Calculations on La₄NiIn₃ in Pmm2 with vdW-DF2 yield a DOS within ~0.2 eV of E_F of 1.149 states/eV per atom.
With revTPSS, we obtain for Mo₂Ag₂Cu in I4mm (+2.4% uniaxial strain along [001]) a DOS within ~0.2 eV of E_F of 0.708 states/eV per atom.
Calculations on Nb2W2CN in I-4m2 with DFT (r2SCAN) yield a DOS within ~0.2 eV of E_F of 0.371 states/eV per atom, a free-carrier plasma energy averaged over all directions of 4.637 eV, a basal-plane Drude plasma energy ħω_p of 4.877 eV, a Drude plasma frequency for light polarized along c of 4.116 eV, a direction-averaged ρλ of 12.44 10⁻¹⁶ Ω m² and an ab-plane ρ × λ of 11.41 10⁻¹⁶ Ω m².
With rSCAN, we obtain for Ti3ZnC in Pm-3m a DOS within ~0.2 eV of E_F of 0.594 states/eV per atom.
Calculations on BaMgAu₂Al₂ in P-3m1 with DFT (PBEsol) yield a DOS within ~0.2 eV of E_F of 0.464 states/eV per atom, a free-carrier plasma energy averaged over all directions of 4.897 eV, a basal-plane Drude plasma energy ħω_p of 5.940 eV, a direction-averaged ρλ of 15.65 10⁻¹⁶ Ω m² and an ab-plane ρ × λ of 10.69 10⁻¹⁶ Ω m².
Calculations on LuAgZn2 in Fm-3m with DFT (PBEsol) yield a DOS within ~0.2 eV of E_F of 0.344 states/eV per atom, a Fermi-surface average of v_F of 7.052 10⁵ m/s, an isotropic shear modulus μ (Hill approximation) of 31.53 GPa, an isotropic Young's modulus in the Voigt–Reuss–Hill (VRH) scheme of 84.99 GPa, a free-carrier plasma energy averaged over all directions of 5.279 eV and a direction-averaged ρλ of 13.36 10⁻¹⁶ Ω m².
With hybrid DFT (HSE06), we obtain for Sc₂Rh₄ZnGa in P4/mmm a DOS within ~0.2 eV of E_F of 0.250 states/eV per atom.
Calculations on BaTiAs₂ in P6₃/mmc (+1.2% biaxial strain in the (0001) plane) with HISS yield a DOS within ~0.2 eV of E_F of 0.118 states/eV per atom, a total energy per atom referenced to zero strain of 2.283 meV/atom and an average in-plane stress (σ_xx + σ_yy)/2 (tensile > 0) of 1.308 GPa.